Computed values

1. TiGeO4 in P21/c, (001)-oriented surface, film thickness 9.8 Å: PBEsol+U ionization potential 6.8 eV
2. silver tantalate in R-3c, Zr on the Ta site, 1-in-8 replacement: AM05 calculated widest gap near the Fermi level 1.874 eV, calculated gap between filled and empty levels 0.000 eV
3. HfZrTa4Al2C8 in P1: r2SCAN density of states within about 0.4 eV of the Fermi level 0.171 states/eV per atom, energy of mixing from HfTa2AlC4 and ZrTa2AlC4 in the P1 structure 0.188 meV/atom
4. LaPdIn4 in Cmcm, (110)-oriented surface, film thickness 8.8 Å: HISS (remark: doubtful: it includes the strain energy of another functional's geometry) surface energy 1.0 J/m2
5. CaPd2Sb in Pnma, Zr on the Ca site, 1-in-8 replacement: HSE06 substitution energy 0.9 eV
6. Cr2SbTe6 in P-31m, (11-20) surface, 7.0 Å film: HSE06 (remark: not the ground state; doubtful: it includes the strain energy of another functional's geometry) surface energy 0.5 J/m2
7. In3BiSe in P21/m: PBEsol shortest distance between two atoms 2.798 Å
8. Hf2TaSe6 in R-3: HSE06+D3(BJ) calculated band gap 0.0 eV
9. LaScC in Pmmn: PBEsol bulk modulus 44 GPa
10. CaNb6Sn6 in P6/mmm, In substituting for Sn (site 1 of 3), 1 in 12: PBEsol+DMFT largest lasting moment of a d shell in the paramagnet 0.120 μB, largest instantaneous moment of a d shell 1.747 μB
11. La6RhCo2 in P-31m, (11-20) surface, 13.9 Å film: rMS-RPBEl (remark: doubtful: it includes the strain energy of another functional's geometry) surface energy 0.8 J/m2
12. HfNi2Si2 in I4/mmm, Ca on the Hf site, 1-in-5 replacement: r²SCAN+SOC substitution energy 0.9 eV
13. Sc6GeS5 in C2/m, P substituting for S (site 3 of 3), 1 in 20: PBEsol density of states within about 0.4 eV of the Fermi level 0.423 states/eV per atom
14. Mg3Ga in Pm-3m, (111)-oriented surface, film thickness 5.0 Å: r2SCAN surface energy 0.6 J/m2
15. ScIn3GaN5 in R3m: HSE06 (remark: doubtful) formation energy -0.4 eV/atom
16. Mn2CoAl in F-43m, Au on the Al site, Au doping level: 6.25%: r2SCAN (remark: doubtful: the run may have ended in a false, metastable or unconverged electronic or spin state) net spin moment of the cell 126 μB, largest spin moment on one atom 3.637 μB
17. Hf2Ni3CuAl2 in P3m1, (11-20)-oriented surface, film thickness 4.1 Å: HSE12s work function 4.3 eV
18. Ba2Sr8Mg in C2/m, (110)-oriented surface, film thickness 6.1 Å: PBEsol density of states within about 0.2 eV of the Fermi level 1.435 states/eV per atom
19. RhNiAuIn in F-43m, Ga on the Au site, 1-in-8 replacement: PBEsol substitution energy -1.4 eV
20. Ta2Ru2GaAl in Amm2: PBEsol (remark: doubtful: it relaxed to a cell whose proportions differ from the given one's by over 8%) density of states within about 0.4 eV of the Fermi level 0.610 states/eV per atom
21. Ba2Ca2P2O in I4/mmm: HSE06 formation energy -1.8 eV/atom
22. strontium thioaluminate in Cccm, Ge on the Al site, 1-in-12 replacement: PBEsol net spin moment of the cell 0.999 μB, largest spin moment on one atom 0.186 μB
23. AgS2TaO7 in Cmcm: r²SCAN+D3(BJ) hole mass (harmonic mean over directions) 3.739 m_e
24. La2C2N4O in C2/c, Br on the O site, 1-in-6 replacement: r²SCAN+D3(BJ)-ATM (remark: doubtful: it includes the strain energy of another functional's geometry) substitution energy 5.6 eV